{"formula": "CdO6PtRh2", "sg": "Cmmm, No. 65", "xc": "SCAN+rVV10", "average DOS within approximately ±0.4 eV of the Fermi level [states/eV per atom]": 0.612}
{"formula": "Zr3Pt4Sb4", "sg": "I-42m", "case": "neutral Pt vacancy, 33-atom cell, from the pure elements", "xc": "MS-B86bl", "remark": "doubtful: it includes the strain energy of another functional's geometry", "ΔEf [eV]": 2.56}
{"formula": "(0001)-oriented MnNi3 surface", "sg": "P63/mmc, No. 194", "case": "4.0 Å slab", "xc": "r²SCAN+rVV10", "remark": "doubtful", "average DOS within approximately ±0.2 eV of the Fermi level [states/eV per atom]": 0.787, "spin polarisation near the Fermi level [%]": -40.97}
{"formula": "PRuSb", "sg": "Pmn21, No. 31", "xc": "HSEsol", "theoretical direct gap Eg,dir [eV]": 1.319, "direction-averaged hole mass mh (harmonic mean) [mₑ]": 0.666}
{"formula": "PdTe4Ti", "sg": "P-3m1, No. 164", "case": "substitutional cobalt impurity at the palladium site, sublattice concentration 1/4", "xc": "HSEsol", "average DOS within approximately ±0.4 eV of the Fermi level [states/eV per atom]": 0.326}
{"formula": "(11-20)-oriented AgO2Tl surface", "sg": "R-3m, No. 166", "case": "5.1 Å slab", "xc": "DFT (LDA)", "IP [eV]": 5.68}
{"formula": "Ga6PSb5", "sg": "Pm, No. 6", "case": "neutral gallium-site vacancy (site 2 of 6), 24-atom supercell, referenced to the pure elements", "xc": "DFT-PBEsol", "ΔEf [eV]": 2.39}
{"formula": "NbS6Se2W3", "sg": "Imm2, No. 44", "xc": "r²SCAN+D3(BJ)-ATM+SOC", "remark": "doubtful", "average DOS within approximately ±0.4 eV of the Fermi level [states/eV per atom]": 0.254}
{"formula": "(10-10)-oriented CuS2 surface", "sg": "R-3m, No. 166", "case": "8.4 Å slab", "xc": "DFT-PBEsol", "remark": "doubtful: the cells may differ in a second way, such as a distortion that only some of them made, so their differences needn't come from the stated change", "surface energy [J m⁻²]": 0.42}
{"formula": "Ag3AsO4", "sg": "P-1", "case": "neutral As interstitial, 32-atom cell, from the pure elements", "xc": "DFT-PBEsol", "ΔEf [eV]": 1.51}
{"formula": "(0001)-oriented Co2NbNi surface", "sg": "R-3m, No. 166", "case": "18.5 Å slab", "xc": "DFT-PBEsol", "mean nearest-neighbor separation [angstrom]": 2.474, "z_max − z_min of the slab's atomic positions [angstrom]": 16.50, "minimum atomic pair distance r_min [angstrom]": 2.419}
{"formula": "(010)-oriented FeN2Sr surface", "sg": "P21/c, No. 14", "case": "15.3 Å slab", "xc": "r²SCAN+rVV10", "remark": "doubtful: it includes the strain energy of another functional's geometry", "surface energy [J m⁻²]": 1.22}
{"formula": "(110)-oriented CrLaN4Y surface", "sg": "P21/m, No. 11", "case": "7.6 Å slab", "xc": "DFT-PBEsol", "surface energy [J m⁻²]": 1.15}
{"formula": "AlIrLiTa", "sg": "F-43m, No. 216", "case": "neutral iridium-site vacancy, periodic cell with 32 atoms", "xc": "DFT (LDA)", "theoretical ε(lowest unoccupied) − ε(highest occupied) [eV]": 0.000}
{"formula": "F5LiTl4", "sg": "I4/m, No. 87", "case": "substitutional chlorine impurity at the fluorine site (2-fold site), sublattice concentration 1/15", "xc": "DFT-PBEsol", "energy of substitution [eV]": 2.38}
{"formula": "ordered In0.25Al0.75As0.75Sb0.25", "sg": "R3m, No. 160", "case": "neutral interstitial indium, 32-atom supercell, referenced to the pure elements", "xc": "optPBE-vdW", "ΔEf [eV]": 2.83}
{"formula": "MgRh4Zr3", "sg": "R-3m, No. 166", "xc": "r²SCAN+SOC", "average DOS within approximately ±0.4 eV of the Fermi level [states/eV per atom]": 0.721}
{"formula": "(11-20)-oriented AsAuSn surface", "sg": "P3m1, No. 156", "case": "9.8 Å slab", "xc": "DFT-HSE06", "average DOS within approximately ±0.2 eV of the Fermi level [states/eV per atom]": 0.467}
{"formula": "MoRu6", "case": "(001) film, about 12 Å thick ({210} on the underlying cubic axes), with Co for the outermost Ru", "xc": "DFT-PBEsol", "magnetic moment per atom [μ_B/atom]": 0.19}
{"formula": "In3Ga2Al3N8", "sg": "Cmm2", "case": "Pb substituting for Ga (site 2 of 2), 1 in 4", "xc": "DFT-r2SCAN", "cell length a [angstrom]": 6.618, "b-axis lattice constant [angstrom]": 6.630, "c-axis length [angstrom]": 9.398, "average bond length at the dopant site (4 nearest neighbors) [angstrom]": 2.227, "relative change in volume per atom [%]": 3.496}
{"formula": "MgSnZr", "case": "(001) surface slab, film thickness ~8 Å, plane indexed on the ordered lattice, Pb replacing the outermost Sn atoms", "xc": "DFT (LDA)", "average DOS within approximately ±0.2 eV of the Fermi level [states/eV per atom]": 0.772}
{"formula": "ordered ZrSnS3.5Se0.5", "sg": "Pm, No. 6", "case": "2D slab, 1-layer", "xc": "vdW-DF2", "electron effective mass [mₑ]": 0.44}
{"formula": "ordered WS1.5Se0.5", "sg": "P2/m, No. 10", "xc": "rev-vdW-DF2", "B0 [GPa]": 57}
{"formula": "Na2BiSbTe4", "sg": "P2/m", "case": "Si substituting for Sb, 1 in 4", "xc": "rMS-RPBEl", "M_tot per cell [μ_B]": 0.998, "maximum spin magnetic moment on a single atom [μ_B]": 0.159}